DFT results

monoclinic Na2CoSnO4 (space group P2/m), Pb substituting for Sn, 1 out of 4; r²SCAN; net spin magnetization integrated over the cell: 12 μ_B; maximum spin magnetic moment on a single atom: 2.639 μ_B
orthorhombic lanthanum titanium trioxide; HISS; density of states N(E) averaged over approximately EF ± 0.4 eV: 0.278 states/eV per atom
Hf2Ga5 (space group P4/mbm), (100) surface, 14.0 Å film; OFR2; theoretical band-gap energy: 0.00 eV
rhombohedral Cs2K2HgSb2 (space group R-3m); HISS; theoretical band-gap energy: 1.45 eV